DFT results

crystal; case; method; remark; (+1/0) charge transition level above the a-InGa₃Zn₂O₈ VBM [eV]; E_C − E_t (+1/0, a-InGa₃Zn₂O₈) [eV]; (+1/0) charge transition level above the a-HfO₂ VBM [eV]; E_C − E_t (+1/0, a-HfO₂) [eV]
extra O atom at an interstitial site near the amorphous HfO₂/amorphous InGa₃Zn₂O₈ interface; 3.1 Å into the amorphous HfO2 from interface 1, bonded to 1 Hf + 2 O at charge +2, bonded to 4 Hf at charge -2; hybrid DFT (HSE06); "one site in one model; the defect moves or rebonds away from this site; this method missed its lab check"; 1.79; 1.07; 1.27; 4.29